First-principles data

crystal	symmetry	functional	remark	formation energy [eV per atom]
ZrTeSe2S2	P-1, no. 2	DFT-r2SCAN	doubtful: it includes the strain energy of another functional's geometry	-0.81
Sr3PbSe4	P4/mmm, no. 123	TPSS	doubtful: it includes the strain energy of another functional's geometry	-1.79
Ba2YTaO6	C2/m, no. 12	DFT-PBEsol	-	-3.31
Zr2MgIn	Pmmm, no. 47	LAK	-	-0.19
AgAl2O3Cl	Cm, no. 8	DFT-r2SCAN	-	-2.31
ZrSnSe2Te2	P3m1	DFT-HSE06	doubtful: it includes the strain energy of another functional's geometry	-0.76
Re3S3SeTe2	Cm, no. 8	r²SCAN+D3(BJ)	-	-0.25
GaAlNP	R3m, no. 160	DFT-HSE06	-	-0.48
RbInBr6	P1, no. 1	DFT (LDA)	doubtful: it includes the strain energy of another functional's geometry	-1.14
In2Sn	P63/mmc	DFT-PBEsol	-	0.01
V2MoO8	Cmm2, no. 35	DFT-PBEsol	-	-2.17
Bi2SSe2	Pnnm, no. 58	DFT-PBEsol	-	-0.32